Simulation summary

1. NbRu2Pt (P4/mmm), neutral Pt-on-Nb antisite, 32-atom cell, from the pure elements: r²SCAN+SOC (remark: doubtful: it includes the strain energy of another functional's geometry) formation enthalpy 2.59 eV